1. AlN (wurtzite, overall cation-site occupancy: Mg 25%, Hf 25%, dopants only in every other basal plane), stress-free, Al24Mg12Hf12N48 cell, lowest unconstrained path found for polarization reversal in 48 formula units: GGA-PBEsol (remark: not checked against measurements) switching barrier 25.5 meV per formula unit
2. polar Pca2₁ phase of Hf0.5Zr0.5O2 with 6.25 cat.% Sr and compensating vacancies on 3.12% of O sites, (001) film at -2% biaxial strain, one quasi-random Hf15Zr15Sr2O62 cell, uniform polarization reversal with the polar and spacer layers swapping roles: HSE06 on r²SCAN+rVV10 geometries (remark: not checked against measurements) switching barrier 66.8 meV per formula unit
3. wurtzite Al0.75Sc0.25N with Zr on 6.25% of the cation sites and compensating vacancies on 2.08% of the cation sites, (0001) film at +1% biaxial strain, one quasi-random Al32Sc12Zr3N48 cell, uniform polarization reversal through the layered hexagonal structure: DFT-LDA (remark: not checked against measurements) switching barrier 106.3 meV per formula unit, energy of the reversed state relative to the start, with the dopants left in place 9.0 meV per formula unit, spontaneous polarization (half the charge switched along c) 91.0 μC/cm²
4. HfO2 (polar orthorhombic, No. 29) doped with Sc and V on 3.12% and 3.12% of the cation sites respectively, stress-free, one quasi-random Hf30ScVO64 cell, uniform polarization reversal with the polar and spacer layers swapping roles: r2SCAN meta-GGA (remark: not checked against measurements; another path to the same state is lower) switching barrier 44.8 meV per formula unit
5. polar Pca2₁ phase of HfO2 with 6.25 cat.% Gd and compensating vacancies on 1.56% of O sites, (111) film at +3% biaxial strain, one quasi-random Hf30Gd2O63 cell, uniform polarization reversal through the tetragonal structure: HSE06 on r²SCAN+rVV10 geometries (remark: not checked against measurements; the tetragonal structure is no minimum here, so the path may pass by others) switching barrier 35.6 meV per formula unit
6. wurtzite GaN co-doped with Zn (12.5% of cation sites) and Ge (12.5% of cation sites), stress-free, one quasi-random Ga36Zn6Ge6N48 cell, uniform polarization reversal through the layered hexagonal structure: GGA-PBEsol (remark: not checked against measurements) switching barrier 426.5 meV per formula unit, energy of the reversed state relative to the start, with the dopants left in place -0.5 meV per formula unit, spontaneous polarization (half the charge switched along c) 133.9 μC/cm²
7. polar Pca2₁ phase of Hf0.5Zr0.5O2 doped with C on 3.12% of anion sites and compensated by vacancies on 3.12% of O sites, stress-free, one quasi-random Hf16Zr16C2O60 cell, uniform polarization reversal with the polar and spacer layers swapping roles: r²SCAN+rVV10 (remark: not checked against measurements) switching barrier 51.1 meV per formula unit, energy of the reversed state relative to the start, with the dopants left in place 41.0 meV per formula unit, spontaneous polarization (half the charge switched along c) 46.5 μC/cm²
8. wurtzite GaN with Mg on 25% of the cation sites and Mo on 8.33% of the cation sites, stress-free, one quasi-random Ga32Mg12Mo4N48 cell, lowest unconstrained path found for polarization reversal in 48 formula units: HSE06 on r²SCAN+rVV10 geometries (remark: not checked against measurements) switching barrier 80.3 meV per formula unit
9. Y-doped ferroelectric HfO2 (Pca21, 6.25% cation substitution, 1.56% of O sites vacant for charge compensation) with dopants filling adjacent (001) cation planes one after another, stress-free, Hf30Y2O63 cell, uniform polarization reversal through the tetragonal structure: HSE06 on r²SCAN+rVV10 geometries (remark: not checked against measurements) switching barrier 65.5 meV per formula unit
10. wurtzite ZnO co-doped with Na (8.33% of cation sites) and Ga (8.33% of cation sites), stress-free, one quasi-random Zn40Na4Ga4O48 cell, lowest unconstrained path found for polarization reversal in 48 formula units: DFT-LDA (remark: not checked against measurements) switching barrier 53.7 meV per formula unit
11. wurtzite Al0.67Sc0.33N in which Si replaces 2.08% of the cations and C replaces 2.08% of the anions, stress-free, one quasi-random Al31Sc16SiCN47 cell, lowest unconstrained path found for polarization reversal in 48 formula units: GGA-PBEsol (remark: not checked against measurements) switching barrier 56.3 meV per formula unit
12. polar orthorhombic (Pca21) HfO2 with Sc on 12.5% of the cation sites and compensating vacancies on 3.12% of the O sites, (001) film at 0% biaxial strain, one quasi-random Hf28Sc4O62 cell, uniform polarization reversal through the tetragonal structure: GGA-PBEsol (remark: not checked against measurements; the tetragonal structure is distorted) switching barrier 56.8 meV per formula unit, energy of the reversed state relative to the start, with the dopants left in place 23.6 meV per formula unit, spontaneous polarization (half the charge switched along c) 43.6 μC/cm²
13. polar Pca2₁ phase of ZrO2 with 6.25 cat.% Er and compensating vacancies on 1.56% of O sites, (001) film at 0% biaxial strain, one quasi-random Zr30Er2O63 cell, lowest unconstrained path found for polarization reversal in 32 formula units: HSE06 on r²SCAN+rVV10 geometries (remark: not checked against measurements) switching barrier 28.1 meV per formula unit
14. HfO2 (polar orthorhombic, No. 29) doped with Ca and Mo on 3.12% and 3.12% of the cation sites respectively, stress-free, one quasi-random Hf30CaMoO64 cell, uniform polarization reversal with oxygen crossing the cation planes, through Pbcm: r²SCAN+rVV10 (remark: not checked against measurements) switching barrier 159.1 meV per formula unit, energy of the reversed state relative to the start, with the dopants left in place 0.8 meV per formula unit, spontaneous polarization (half the charge switched along c) 68.4 μC/cm²
15. wurtzite GaN co-doped with Sr (25% of cation sites) and Si (25% of cation sites), stress-free, one quasi-random Ga24Sr12Si12N48 cell, uniform polarization reversal through the layered hexagonal structure: DFT-LDA (remark: not checked against measurements) switching barrier 342.2 meV per formula unit, energy of the reversed state relative to the start, with the dopants left in place 15.2 meV per formula unit, spontaneous polarization (half the charge switched along c) 121.4 μC/cm²
16. polar orthorhombic (Pca21) HfO2 with Tb on 6.25% of the cation sites and compensating vacancies on 1.56% of the O sites, stress-free, one quasi-random Hf30Tb2O63 cell, uniform polarization reversal with oxygen crossing the cation planes, through Pbcm: r2SCAN meta-GGA (remark: not checked against measurements) switching barrier 172.8 meV per formula unit, energy of the reversed state relative to the start, with the dopants left in place 3.7 meV per formula unit, spontaneous polarization (half the charge switched along c) 68.3 μC/cm²